First-principles data

Compound; Space group; Functional; Remark; Highest zone-center phonon [cm⁻¹]
Be2SnSiP4; I-4; PBEsol; without LO-TO splitting; 620